Simulation summary

| Formula | Symmetry | Theory | Minimum optical phonon frequency ω$_{min}$ at the Γ point (imaginary modes negative) [cm⁻¹] |
|---|---|---|---|
| tetragonal Y$_3$RuAu$_2$ | P4/mmm | PBEsol | 49.76 |
| monoclinic Sr$_3$Rh$_4$Zn$_2$ | C2/m | PBEsol | 66.71 |
| hexagonal NbMoSi | P$\bar{6}$2m | PET-OMat-S (machine-learned potential) | 75.88 |
| GaAl2PSb2 | Imm2 | PET-OMAD-S+D3(BJ) (machine-learned potential) | 58.19 |